crystal & symmetry & method & theoretical minimum direct energy gap [eV] & theoretical band gap in the presence of spin-orbit coupling [eV] & calculated density [g/cc] & E_hull (compound itself excluded from the hull) [meV per atom] \\
\hline
K3Na(SeS)(CO3) & P3 & HSEsol & 2.92 & 2.84 & 2.36 & 39 \\